Formula, Space group, Case, Functional, Result
PtPdNi2Si2, No. 99, "neutral point defect Ni_Pt, 24-atom simulation cell", DFT-PBEsol, DOS within ~0.4 eV of E_F 0.213 states/eV per atom
SrZn3, No. 12, -, GAM, DOS within ~0.4 eV of E_F 0.506 states/eV per atom
ordered RuGe0.5Sn0.5, No. 123, "neutral point defect V_Ge, 32-atom simulation cell", HSE03, DOS within ~0.4 eV of E_F 0.253 states/eV per atom
MgRh2Si, P4/mmm, "Hg substituting for Mg, 1 in 8", r²SCAN+SOC, DOS within ~0.4 eV of E_F 0.292 states/eV per atom
AuAg15In4, P4/mmm, "neutral Ag vacancy (site 5 of 6), 40-atom cell", EV93, DOS within ~0.4 eV of E_F 0.311 states/eV per atom
ordered WGe0.8Si1.2, No. 107, "point defect Mo_W (next to 4 Ge and 6 Si), doped with 20% molybdenum", SCAN, DOS within ~0.4 eV of E_F 0.142 states/eV per atom
ordered TiTa0.5Nb0.5C2, No. 139, -, DFT-r2SCAN, DOS within ~0.4 eV of E_F 0.283 states/eV per atom
WMo2VTe8, Pmm2, -, TASK, DOS within ~0.4 eV of E_F 0.288 states/eV per atom; DOS spin polarization near E_F -20.42 %; largest atomic spin magnetic moment 1.658 μ_B
HfSe3, No. 11, "point defect Y_Hf, substitution level 1/8", rVV10, DOS within ~0.4 eV of E_F 0.281 states/eV per atom
ordered ZrSi1.25Ge0.75, No. 8, -, r²SCAN+SOC, DOS within ~0.4 eV of E_F 0.278 states/eV per atom; ZrSi2–ZrGe2 mixing energy (Cmcm endmembers as reference) 15.58 meV atom⁻¹
La4Pt3Au, No. 25, "neutral point defect V_La (next to 2 Au and 5 Pt), 32-atom simulation cell", DFT-r2SCAN, DOS within ~0.4 eV of E_F 0.735 states/eV per atom
1T-TaS2, -, -, rev-vdW-DF2, DOS within ~0.4 eV of E_F 0.471 states/eV per atom
MnCr2GeSe6, R3, -, DFT-PBEsol, DOS within ~0.4 eV of E_F 0.446 states/eV per atom; DOS spin polarization near E_F 19.43 %; largest atomic spin magnetic moment 3.353 μ_B
B19 TiPd, -, "point defect Au_Pd, substitution level 1/16", BEEF-vdW, DOS within ~0.4 eV of E_F 1.308 states/eV per atom
IrGe4, No. 152, "point defect Na_Ge (site 2 of 3), substitution level 1/24", DFT-r2SCAN, DOS within ~0.4 eV of E_F 0.270 states/eV per atom
Ca2PtZn3Ga4, No. 115, "point defect Zr_Ca, substitution level 1/8", HSE12s, DOS within ~0.4 eV of E_F 0.344 states/eV per atom